Simulation summary

rhombohedral AgAl in R-3m, No. 166, with the lattice vectors of AlCu | GGA-PBE | density of states N(E) averaged over approximately E_F ± 0.2 eV 0.303 states/eV per atom | average band velocity magnitude at E_F 8.405 10⁵ m/s
rhombohedral V3NaK2F12 in R-3m, No. 166 | PBE+U | maximum local spin moment 1.900 Bohr magnetons
trigonal ordered WS0.5Se1.5 in P3m1, No. 156, under uniaxial strain of -1.5% in the [1-100] direction, other dimensions fixed | r²SCAN | direction-averaged hole mass m_h (harmonic mean) 0.763 m_e
trigonal CdSe (cadmium selenide) in P3221, No. 154 | GW (G0W0@PBE) | calculated E_gap 0.96 eV [experimental value: CdSe (phase not stated): band gap 1.74 eV (bulk material)]
trigonal SnSi5C6 in P3m1, No. 156 | GFN1-xTB (tight binding) | atomic volume 11.6 Å3/atom
SnVSe4, nanosheet | GGA-PBEsol | total magnetic moment per atom 0.07 μ_B/atom
TiS2 (titanium disulfide), nanosheet | HSEsol | VBM depth below vacuum 6.21 eV
monoclinic PbSrRb2Br6 in P21/c, No. 14 | GGA-PBE | smallest first-neighbour distance of rubidium 3.481 angstrom | largest Rb–ligand distance in the first coordination shell 4.201 angstrom